At the r²SCAN level, α-WO<sub>3</sub> (P4/nmm, no. 129) (applied [001]–[110] shear of +4.5%) shows an energy relative to the unstrained cell of 5.356 meV/atom and a shear stress of 2.737 GPa.
According to GGA-PBEsol, Rb<sub>2</sub>YScS<sub>4</sub> (P2/m, no. 10) has a volume of 25.0 Å³ per atom.
At the GGA-PBEsol level, HgPb3Se3Te (R3m) (at 8 GPa) shows a lowest optical phonon at the zone centre (negative if imaginary) of 32.66 cm⁻¹.
According to B3LYP, Ba<sub>2</sub>Sc<sub>2</sub>O<sub>5</sub> (P4/mmm, no. 123) has a calculated smallest direct gap of 3.358 eV.